Calculated properties

| Formula | Space group | System | Theory | Remark | Result |
|---|---|---|---|---|---|
| ordered Zr0.5Ti0.5O2 | #119 | - | LDA+U | - | volume 12.7 Å³ per atom |
| RbTmS2 | #166 | point defect V_Tm⁰, supercell size: 28 atoms | DFT (PBEsol) | doubtful | net spin moment of the cell 14.14 μB; largest spin moment on one atom 1.678 μB |